Calculated properties

r2SCAN+rVV10 run on (11-1) NaTl2F4 surface [C2/m] finished: surface energy σ = 0.32 J/m^2